| compound | symmetry | system | functional | lowest static phonon frequency in the supercell at 600 K (SCPH, machine-learned potential) [1/cm] | SCPH static frequency of the lowest cell-doubling phonon at 600 K with an MLIP [1/cm] | lowest static optical phonon frequency at Γ (SCPH, ML potential, 600 K) [1/cm] | degree of anharmonicity at 600 K with zero-point vibrations included (SCPH, ML potential) | SCPH atomic volume at 600 K using a machine learning interatomic potential [Å^3/atom] | vibrational free energy at 600 K from SCPH with a machine-learned potential [meV per atom] |
|---|---|---|---|---|---|---|---|---|---|
| Mn$_{3}$As | Cmcm | temperature: 600 | PET-OMat, anharmonic (SCPH), on a structure that the potential relaxed and DFT didn't | 17 | 25 | 86 | 0.34 | 13.38 | -126.5 |